Calculations on MeOH adsorbed on bare rutile SnO2(110) (coverage 0.78 per nm², intact) with r²SCAN+rVV10 yield a shortest O_ads–Sn_surf bond distance of 2.13 angstrom, a shortest H-bond donated by the adsorbate (O–H···O, H···acceptor distance) of 1.41 angstrom, a largest change in d(O–H) from the free to the adsorbed molecule of 0.129 angstrom, a largest change in d(C–O) from the free to the adsorbed molecule of 0.021 angstrom and a largest change in d(C–H) from the free to the adsorbed molecule of -0.007 angstrom.